Computed values

We ran r2SCAN+U on V7ZnO17 in C2, #5 (remark: the magnetic order is undecided) and found that its net magnetization is 0.12 μ_B/atom. When CrZr30TiO15N33 in P1 is calculated with r2SCAN meta-GGA, the bulk modulus B_0 is 201 GPa.